First-principles data

At the hybrid DFT (HSE06) level, C on Si's site next to interstitial F in 4H-SiC in P63mc (on the hexagonal site of Si, net spin 0 μB at charge +1 and 1 μB at charge 0) (remark: one charge is never the lowest (negative U)) shows a generalized coordinate change ΔQ, charge states +1/0 of 1.16 amu^½ Å and a maximum atomic displacement between charge states +1 and 0 of 0.18 angstrom.